DFT results

Q: What does Boltzmann equation in r2SCAN give for GaMg2CuSe4 [I-42m, tetragonal]?
A: The wave-like tunneling fraction of the lattice thermal conductivity at 300 K from the Boltzmann transport equation with r2SCAN is 2.08 %, the κL anisotropy (max/min) at 300 K from the r²SCAN phonon BTE is 1.08, the lowest directional κL at 300 K (r2SCAN) is 5.46 W/m-K, the average phonon linewidth-to-frequency ratio at 300 K from the Boltzmann transport equation with r2SCAN is 1.63 % and the lattice thermal conductivity (κxx + κyy + κzz)/3 at 300 K (r2SCAN, BTE) is 5.74 W/m-K.

Q: What does DFT-r2SCAN give for Sn2CdBeP4 [I-4, tetragonal]?
A: The net magnetic moment μ is 0.0 μ_B/atom.

Experimentally, SrHfO3 (cubic perovskite, Pm-3m) has a band gap of 6.1 eV.
Task: estimate the DD-RSH-CAM with spin-orbit coupling result for tetragonal strontium hafnate [I4/mcm, tetragonal].
Answer: calculated electronic band gap 7.0 eV

Task: estimate the DFT-r2SCAN result for the (041) surface of YNiIn2 [Cmcm] (no spin).
Answer: work function φ 3.8 eV

Q: What does r2SCAN+U give for YVO3 [Pnma] (remark: without LO-TO splitting)?
A: The maximum zone-center phonon frequency (no LO-TO splitting) is 663 cm^-1.

Task: estimate the DFT-HSE06 result for SrLi2SiTe4 [I-42m, tetragonal].
Answer: calculated smallest direct gap 1.32 eV

Task: estimate the DFT-r2SCAN result for Sn2Zn2Sr [P21/m, monoclinic].
Answer: ΔHf -0.4 eV atom⁻¹

Task: estimate the Boltzmann equation in r2SCAN result for GeSi2S6 [C2/c, monoclinic].
Answer: wave-like tunneling fraction of the lattice thermal conductivity at 300 K from the Boltzmann transport equation with r2SCAN 7.03 %, κL anisotropy (max/min) at 300 K from the r²SCAN phonon BTE 1.25, lowest directional κL at 300 K (r2SCAN) 2.74 W/m-K, average phonon linewidth-to-frequency ratio at 300 K from the Boltzmann transport equation with r2SCAN 1.45 % and lattice thermal conductivity (κxx + κyy + κzz)/3 at 300 K (r2SCAN, BTE) 3.03 W/m-K

Q: What does DFT-PBEsol give for AgNiLa [Cmcm, orthorhombic]?
A: The cell volume per atom is 20 Å³ per atom.

Task: estimate the r2SCAN0 result for TaDy3O7 [C2221, orthorhombic] (remark: without LO-TO splitting).
Answer: maximum zone-center phonon frequency (no LO-TO splitting) 923 cm^-1

Q: What does r2SCAN+rVV10 give for CaAg3Ge [P4/nmm]?
A: The net magnetic moment μ is 0.0 μ_B/atom.

Q: What does MPB, on r2SCAN with the gap of HSE06 give for La4Ba3O9 [R3, rhombohedral]?
A: The minimum pitch between two waveguides at 532 nm is 1012 nm.

Task: estimate the Boltzmann equation in r2SCAN result for RuSrO4 [I41/a, tetragonal].
Answer: wave-like tunneling fraction of the lattice thermal conductivity at 300 K from the Boltzmann transport equation with r2SCAN 23.43 % and average phonon linewidth-to-frequency ratio at 300 K from the Boltzmann transport equation with r2SCAN 4.52 %

Q: What does r2SCAN+U give for CaCu3Sn4O12 [Im-3]?
A: The maximum phonon frequency ω_max at the Gamma point (no NAC) is 696 cm^-1, the fraction of the total IR intensity in the strongest line is 27 %, the integrated molar absorption coefficient of the strongest IR line is 3697 km/mol per formula unit, the total IR intensity per unit volume is 60.08 km/mol per Å³ and the frequency of the most intense IR-active mode is 500 cm^-1.

Q: What does DFT-r2SCAN give for L21 AlHfCo2?
A: The mass per unit volume is 9.80 g/cm³, the energy relative to competing phases is -79 meV per atom, the cohesive energy per atom is 5.41 eV atom⁻¹ and the density of states at the Fermi level is 0.23 per eV per atom.

Task: estimate the r2SCAN+rVV10 result for Mg4MnS5 [I-4].
Answer: B0 62 GPa

Q: What does Meep, on r2SCAN give for Hf3CS3 [P21/m, monoclinic]?
A: The wire-grid polarisation extinction ratio for 365 nm light is 18.3 dB and the WGP transmission T (λ = 365 nm) is 67 %.

Q: What does the Boltzmann equation for a metal (r2SCAN, scaled by Ziman's formula, with PBEsol's spin-orbit correction) give for InHf2P [P63/mmc, hexagonal]?
A: The ρph(77 K) from Ziman's formula (r2SCAN, with any SOC correction) is 6.12 μΩ-cm.

When ZnS (P63mc) is measured, the band gap is 3.91 eV (2H, 2 K, gap at Gamma).
Task: estimate the DD-RSH-CAM with spin-orbit coupling result for 2H-zinc sulfide.
Answer: calculated electronic band gap 4.0 eV

Task: estimate the DFT-r2SCAN result for SrLaGa3 [Cmcm] (spin-orbit: if heavy).
Answer: ω_log (r2SCAN, with any SOC correction) 10.8 meV, London magnetic penetration depth of the defect-free crystal (r2SCAN plus any SOC correction) 111 nm, coherence length ξ of the defect-free superconductor from r2SCAN, with any correction for spin-orbit interaction 113 nm, spread of the SC gap Δ(k) over the FS (r2SCAN, incl. any SOC correction) 52 % and λ⟨ω²⟩ (r2SCAN, with any SOC correction) 101 meV²

Q: What does DFT-r2SCAN give for In2SnS [I-42d]?
A: The B0 is 43 GPa.

Task: estimate the DFT-r2SCAN result for the (201) surface of FeCo2B [Pnma].
Answer: surface energy γ 2.6 J m⁻²

Q: What does r2SCAN+rVV10 give for the (20-21) surface of C14 MoBe2 [P63/mmc]?
A: The surface energy γ is 3.5 J m⁻².

Q: What does r2SCAN+U give for nickel orthotitanate [Fd-3m, cubic] (temperature: 300) (remark: without scattering by spins)?
A: The lattice thermal conductivity along the most conductive direction at 300 K (BTE, r2SCAN+U) is 24.31 W/m-K, the r2SCAN+U BTE mean phonon thermal conductivity at 300 K neglecting phonon-isotope scattering is 24.74 W/m-K, the r2SCAN+U phonon thermal conductivity in the a direction at 300 K from Boltzmann transport theory is 24.31 W/m-K, the lattice thermal conductivity along the b axis at 300 K (BTE, r2SCAN+U) is 24.31 W/m-K and the phonon thermal conductivity in the c direction at 300 K from the BTE with r2SCAN+U force constants is 24.31 W/m-K.

Q: What does DFT-r2SCAN give for Zn2Pb3O8 [C2/m, monoclinic]?
A: The B0 is 114 GPa.

Task: estimate the Boltzmann equation in r2SCAN+U, with Ra's mass set to 137.3 result for Cr2RaO6 [Cmcm, orthorhombic] (temperature: 300, mass of: Ra, mass: 137.3).
Answer: average phonon linewidth-to-frequency ratio at 300 K from the r2SCAN+U Boltzmann transport equation with the mass of one element modified 2.58 %, interband tunnelling share of the lattice thermal conductivity at 300 K (Boltzmann equation, r²SCAN+U, modified mass for one element) 8.60 %, four-phonon scattering fraction for heat-carrying phonons at 300 K (BTE, r2SCAN+U, one element's mass changed) 13.7 % and Λ50 at 300 K (phonon BTE, r2SCAN+U, mass of one element changed) 4.9 nm

Task: estimate the DFT-r2SCAN result for gallium(III) telluride(021) surface [Cc, monoclinic].
Answer: surface energy γ 0.4 J m⁻²

Task: estimate the a learned potential (on structures that it relaxed and DFT didn't) result for MgAg2GeTe4 [I-4, tetragonal] (ion: Ag, by: vacancy, directions: 1).
Answer: Ag vacancy migration barrier along the lowest-energy path (machine-learning potential) 0.57 eV

Q: What does G0W0@r2SCAN give for Rh2KAs2 [I4/mmm, tetragonal]?
A: The G0W0 electron lifetime at 2 eV is 2.8 fs, the G₀W₀ IMFP for 2 eV electrons is 1.2 nm, the G₀W₀ IMFP for 5 eV electrons is 1.36 nm, the inelastic lifetime τ of 2 eV holes in the G0W0 approximation is 7.7 fs and the hole IMFP at 2 eV (G0W0) is 2.3 nm.

Task: estimate the r2SCAN+rVV10 result for Sn2Te2Se [R-3m, rhombohedral].
Answer: mass per unit volume 6.37 g/cm³, energy relative to competing phases 13 meV per atom, cohesive energy per atom 3.22 eV atom⁻¹ and density of states at the Fermi level 0.40 per eV per atom

Q: What does DFT-r2SCAN give for GaMnCuS3 [I-42d, tetragonal]?
A: The cell volume per atom is 19 Å³ per atom.

Q: What does r2SCAN+U give for MnZnF6 [R-3, rhombohedral]?
A: The calculated smallest direct gap is 3.18 eV.